Computed values

Sn impurity in the Σ5 (001) twist GB of bcc Mo, 1 solute atom per 0.99 nm² | RPBE (remark: the same calculation in r2SCAN missed its lab check) | minimum segregation energy over all sites, relative to a substitutional site in bulk Mo (negative if bound) -0.72 eV
CaF2 (Fm-3m), Y on Ca's site, charge +1 | DFT-r2SCAN (remark: such values missed their lab check, which had only other elements) | mean initial-state F 1s binding energy shift of 8 atoms at 2.3 Å from the defect centre, relative to the pristine crystal 1.05 eV | mean initial-state Ca 2p binding energy shift of 8 atoms at 3.9 Å from the defect centre, relative to the pristine crystal 0.51 eV
gaseous SiH2(C2H4), name: (ethylene)dihydridosilicon | ωB97X-D3(BJ) | ZPE correction 1.912 eV
an extra O atom in amorphous Ti37Al27C36, in one cell, at the highest saddle of the easiest endless path, with nearby atoms Al 1.75, Al 1.79, Ti 1.98 Å away, without zero-point energy | PBEsol on rescaled r2SCAN geometries (remark: not checked against measurements; for H in metallic glasses such barriers are mostly above the measured ones; a learned potential made the glass) | activation energy Q<sub>p</sub> for permeation from gaseous triplet O<sub>2</sub> on a per-atom basis -2.98 eV | diffusion activation energy E<sub>D</sub> 1.74 eV
hydroxylated monoclinic HfO<sub>2</sub>(-111) surface (2.3 terminal OH/nm², 2.3 bridging OH/nm²), C atom (bonded to 3 C and Ru; one of 3 alike) of intact adsorbed (2,4-dimethylpentadienyl)(ethylcyclopentadienyl)ruthenium, coverage 0.76 × 10¹⁴ cm⁻² | PBEsol ΔSCF on r2SCAN+rVV10 geometries (remark: not checked against measurements) | core-level C 1s binding-energy shift (relative to C bonded to 3 C and Ru in gaseous Ru(EtCp)(dmpd), 1.43, 1.43, 1.50 and 2.15 Å from its heavy neighbours) -0.08 eV
H-decorated Σ11 (113)[1-10] STGB of FCC Cu, interstitial occupancy, solute areal density of 3.14×10¹⁴ cm⁻² | r2SCAN + Landauer transport (remark: this method missed its lab check on pure metals' clean boundaries) | RA_doped − RA_clean 0.0629 fΩ m² | resistance-area product 0.128 fΩ m² | mean reflection coefficient for electrons 12.7 % | Landauer G/A 0.9906 ×10¹⁵ S/m²
CH<sub>2</sub>CH(CH<sub>2</sub>)OH(a) → CH<sub>2</sub>C(CH<sub>2</sub>)OH(a) + H(a) on the Ir(111) facet | optB88-vdW//rev-vdW-DF2 (remark: the same calculation in rev-vdW-DF2 missed its lab check) | activation barrier relative to the adsorbed reactant 0.62 eV
CH<sub>3</sub>C(O)NCH(a) → CH<sub>3</sub>C(O)N(a) + CH(a) on the nickel (111) surface | rev-vdW-DF2 (remark: not checked against measurements) | ΔE of reaction with adsorbates at infinite separation -0.42 eV
amorphous InGaZnO4, Ga atom (bonded to 4 O; 2.96 Å from the defect) at an O vacancy (charge +2; the missing O was bonded to 2 In and 1 Zn; nearest metals In at 2.2 Å, Ga at 2.4 Å, Zn at 2.7 Å, Ga at 3.0 Å and In at 3.0 Å) | HSE06 on r2SCAN geometries (remark: such values missed their lab check; a learned potential made the glass) | ⁷¹Ga NMR quadrupolar coupling parameter C_Q 7.5 MHz
a 5-atom W cluster on α-cristobalite SiO2(101) with 4.9 F per nm² | r2SCAN+rVV10 (remark: this method missed its lab check; reactions weren't searched for, so a lower one may exist) | energy of the surface-bond-breaking configuration relative to the lowest-energy intact configuration -1.89 eV
Si, interstitial vanadium atom, most stable geometry for each charge state | DFT-r2SCAN (remark: the spin is unsure) | double donor level (+2/+1) above E<sub>v</sub> 0.21 eV | ∂(ε(+2/+1) − E<sub>VBM</sub>)/∂P -9 meV/GPa | d(E<sub>C</sub> − E<sub>T</sub>)/dp, +2/+1 level -9 meV/GPa
H-covered diamond(111), reaction H* + H* → H2(g) (recombinative desorption) at two neighbouring top atoms (C-H and C-H), computational cell spanning 0.88 nm^2 | transition-state theory on rev-vdW-DF2//r2SCAN+rVV10 (remark: r2SCAN+rVV10 missed its lab check on barriers; a spin crossing wasn't calculated; its electronic state is in doubt) | barrier-crossing rate constant at 700 °C expressed as log10(k/s⁻¹) -5.1 | barrier-crossing rate constant at 900 °C expressed as log10(k/s⁻¹) -1.6 | barrier-crossing rate constant at 1100 °C expressed as log10(k/s⁻¹) 0.8
H at the Σ3 (111)[1-10] symmetric tilt grain boundary in bcc W, one solute atom per 0.70 nm² | DFT-PBEsol (remark: only its sign in r2SCAN was checked against measurements) | effect of solute on work of separation, per solute atom, Rice-Wang (positive = cohesion-enhancing, negative = embrittling), ground-state solute site on either fracture surface -0.33 eV
third intermediate in the aqueous cleavage of the Si-O bond of Si(NH2)3-OSiH3 (a cluster model of silicon oxynitride) by water (helped by H3PO4), 3 further explicit waters, etchant at 1 mol/L, associative path; at this point: adduct | B3LYP-D4/C-PCM | interatomic distance r(Si-O) for the bond to the departing group 1.645 Å
adsorbate-free α-Al<sub>2</sub>O<sub>3</sub>(0001), band of the rock of CH3 bonded to N (mixed with the antisymmetric deformation of CH3 bonded to N; the highest in wavenumber of 3 such; one mode per cell) at the reacting site after the step SiMe3(NMe2) → SiMe3* + NMe2*, slab model with a cell area of 1.4 nm² | r2SCAN+rVV10 (remark: such values missed their lab check in r2SCAN+rVV10; the product may have lower forms) | harm. freq. 1278 cm⁻¹
TiN(111), with a full layer of O in the places of the next N, and H on one O in three, etch step *Ti + *OH + HF(g) → *Ti-F + H2O(g) (HF turning OH into H2O), 0.93 nm² cell | r2SCAN+rVV10 (remark: not checked against measurements) | E<sub>ads</sub> before reaction (negative = bound) -0.68 eV | ΔE (separated reactants → separated products) -0.11 eV | reaction energy before product desorption, relative to the separated reactants -0.76 eV | E<sub>des</sub> of the gaseous product 0.65 eV
elementary step TiI3* + * → TiI2* + I* on Al3Ti(110) with Al termination | harmonic transition-state theory on RPBE//rev-vdW-DF2 | decadic logarithm of the forward rate coefficient in s⁻¹ at 200 °C 9.9 | decadic logarithm of the forward rate coefficient in s⁻¹ at 300 °C 10.3 | decadic logarithm of the forward rate coefficient in s⁻¹ at 400 °C 10.6 | log10 of the site-normalized backward rate constant in s⁻¹ at unit coverages, 300 °C 10.3
antipolar orthorhombic Hf<sub>0.5</sub>Zr<sub>0.5</sub>O<sub>2</sub> (space group Pbca) in which gadolinium and silicon substitute for 12.5% and 6.25% of the cations, respectively, and 3.12% of the oxygen sites are left empty to compensate, stress-free, Hf<sub>13</sub>Zr<sub>13</sub>Gd<sub>4</sub>Si<sub>2</sub>O<sub>62</sub> SQS supercell, one configuration | DFT-PBEsol (remark: not checked against measurements; a more distorted form of the stress-free polar phase is lower) | relative energy (polar Pca2_1 phase = 0) 9.8 meV per formula unit
iPrOH adsorbed on bare AlN(10-10), undissociated, 1.08 molecules/nm² | RPBE-D3//r2SCAN+rVV10 (remark: not checked against measurements; at best metastable, as a reacted form is lower in r2SCAN+rVV10) | E<sub>ads</sub> (negative for stable adsorption) -1.56 eV
monoclinic (P21/c) HfO2 with In on 6.25% of the cation sites and Nb on 6.25% of the cation sites, stress-free, one quasi-random Hf28In2Nb2O64 cell | DFT-PBEsol (remark: not checked against measurements) | theoretical band-gap energy (counting any defect levels) 3.05 eV
gas-phase reaction MgCl(NEt2) → MgCl + NEt2 | a collision-limit estimate on ωB97M(2)//PBE0-D3(BJ) (remark: not checked against measurements) | log₁₀ of the upper-bound high-pressure-limit rate coefficient in s⁻¹ at 200 °C -13.3 | log₁₀ of the upper-bound high-pressure-limit rate coefficient in s⁻¹ at 300 °C -7.8 | log₁₀ of the upper-bound high-pressure-limit rate coefficient in s⁻¹ at 400 °C -3.9
amorphous Al2O3 between TiN(001) electrodes with 5.2 more O per nm², Ti atom (bonded to 1 O at 1.90 Å and 6 N at 2.10 to 2.35 Å; bonded to the added O; 4.3 Å into the electrode from the electrode's outer plane) at interstitial O (3.2 Å into the electrode from the electrode's outer plane) in a stack | r2SCAN ΔSCF (remark: atoms' shifts narrowly missed their lab check; one small model of the interface; the stack has a lower, rebuilt form) | Ti 2p3/2 BE (vs. E<sub>F</sub>, calibrated to one measured line) 455.32 eV | ΔE<sub>B</sub>(Ti 2p) relative to the electrode-interior average without the defect 0.29 eV
gas-phase SnO⁺ production via e⁻ + SnO(OH) → SnO⁺ + OH + 2e⁻ | ωB97M-V//ωB97X-D3(BJ) (remark: not checked against measurements) | minimum energy thermochemically required for the reaction at 0 K 11.45 eV
Hf(C<sub>5</sub>H<sub>5</sub>)<sub>3</sub> in the solid state, molecular solid, space group: P63/m, formula units per primitive cell: 2 | PBE0-D4//rev-vdW-DF2 (remark: the same calculation in rev-vdW-DF2 missed its lab check on differences between like compounds) | E<sub>sub</sub> (no ZPE or thermal corrections) 105.1 kJ/mol | ΔH<sub>subl</sub> at 298 K (est., static energy less 2RT) 100.2 kJ/mol | dispersion component (D4) of the static energy of sublimation 105.5 kJ/mol
orthorhombic LaAuAl (Pnma, orthorhombic), r2SCAN-optimized geometry with lattice parameters b < c < a | LAK + Boltzmann transport with a constant relaxation time (remark: the same calculation in r2SCAN missed its lab check on Hall coefficients for a constant mean free path) | ordinary low-field Hall coefficient R<sub>H</sub> for B ∥ a at 295 K (negative for electrons) 3.99 ×10⁻¹⁰ m³/C | low-field ordinary Hall constant at 295 K for a field applied along the b direction (positive if hole-like) -3.61 ×10⁻¹⁰ m³/C | normal Hall coefficient at 295 K in a weak magnetic field parallel to c (negative for n-type conduction) 1.86 ×10⁻¹⁰ m³/C | directionally averaged low-field Hall coefficient R<sub>0</sub> at T = 295 K 0.747 ×10⁻¹⁰ m³/C
a-Si<sub>3</sub>N<sub>4</sub> with an areal density of 4.3 per nm² for NH<sub>2</sub> and 4.3 per nm² for NH, reaction N-H* + HfCpCl3 → N-Hf(C5H5)Cl2* + HCl (HfCpCl3 = trichloro(cyclopentadienyl)hafnium) at a full inhibitor layer of acetic acid (bound by AcOH + NH2* → C2H3O2* + NH3; 4.3 per nm²), 1.16 nm² slab cell, gas phase at 10 Pa | transition-state theory on HSE06-D3(BJ)//r2SCAN+rVV10 (remark: not checked against measurements; its edge-sharing tetrahedra may be unusually reactive; one patch of a glass that a learned potential made; the slab has a lower form; with estimated vibrations) | lg(r<sub>net</sub> / s⁻¹) per site, competing pathways excluded, T = 150 °C -13.4 | lg(r<sub>net</sub> / s⁻¹) per site, competing pathways excluded, T = 250 °C -11.5 | lg(r<sub>net</sub> / s⁻¹) per site, competing pathways excluded, T = 350 °C -10.3
isolated neutral Pd–Cs diatomic system, energies in the center-of-mass system, collision at zero impact parameter, lowest state found | scalar-relativistic Hartree-Fock (remark: not checked against measurements) | minimum approach distance at an energy of 1000 eV 0.728 Å | minimum approach distance at an energy of 3000 eV 0.525 Å
gaseous C7F8, name: octafluorotoluene | binary-encounter-Bethe (BEB) theory on Hartree-Fock orbitals with an ωB97M-V threshold (remark: not checked against measurements) | electron-impact TICS at 100 eV 16.4 Å² | electron-impact TICS at 200 eV 15.1 Å² | electron-impact TICS at 500 eV 10.0 Å² | electron-impact TICS at 1000 eV 6.39 Å²
a-SiBCN (8 at.% H, Si<sub>28</sub>B<sub>24</sub>N<sub>54</sub>C<sub>8</sub>H<sub>10</sub> supercell), reaction B-N + H2O → B-OH + H-N of one molecule with one B-N bond, at one 1.44 Å bond picked for a low product, with the attacked B bonded to 2 N and 1 C, and the leaving N to 1 H and 2 B at angles of 104° and 114° to the bond | r2SCAN on r2SCAN+rVV10 geometries (remark: barely checked against measurements; the glass is a bond-switching model; this glass's gap and easiest reactions may be those of defects; probably about 0.2 eV too low, to judge by coupled cluster on molecules) | transition state energy E<sub>TS</sub> (referenced to the free gas and pristine glass) 1.39 eV | activation energy relative to the molecule's lowest-energy state next to the bond 1.36 eV
amorphous In-Ga-O with In:Ga = 3:1, O atom (neighbours Ga at 1.82 Å (which has 4 O), In at 2.08 Å (5 O), In at 2.13 Å (5 O); 2.39 Å from the defect) at an O vacancy (charge +2; the missing O was bonded to 4 In; nearest metals In at 2.4 Å, In at 2.5 Å, In at 2.6 Å, In at 3.1 Å and In at 3.2 Å) | LAK on r2SCAN geometries (remark: such values missed their lab check; a learned potential made the glass; includes a lasting rearrangement of the glass) | ¹⁷O QCC (C_Q) 4.63 MHz | quadrupolar asymmetry 0.17
Bi-for-In substitution in a freestanding monolayer of InSe | DFT-HSE06 (remark: such sites, shapes and spins missed their lab check) | overall spin moment when the charge is 0 0.0 μ_B | Bi–Se bond length to the nearest neighbor (q = 0) 2.82 Å | net Bader charge of Bi in the 0 charge state 0.79 e | overall spin moment when the charge is -1 1 μ_B | Bi–Se bond length to the nearest neighbor (q = -1) 2.87 Å | net Bader charge of Bi in the -1 charge state 0.51 e
reaction Ru(MeCp)* → Ru* + (MeCp)* on Ru(0001) | harmonic transition-state theory on optB88-vdW//rev-vdW-DF2 (remark: the same calculation in rev-vdW-DF2 missed its lab check on barriers; DFT didn't follow the whole path) | decadic logarithm of the forward rate coefficient in s⁻¹ at 200 °C 3.5 | decadic logarithm of the forward rate coefficient in s⁻¹ at 300 °C 4.9 | decadic logarithm of the forward rate coefficient in s⁻¹ at 400 °C 5.9 | log10 of the site-normalized backward rate constant in s⁻¹ at unit coverages, 300 °C 6.4